formula, space group, case, functional, lattice constant a [Å], mean distance from the doped site to its 12 nearest neighbours [Å], change in volume per atom [%]
cubic Sc4Ir7Ge6, "Im-3m, no. 229", "La_Sc defect, on 1 of 8 sublattice sites", r2SCAN, 8.204, 2.999, 2.122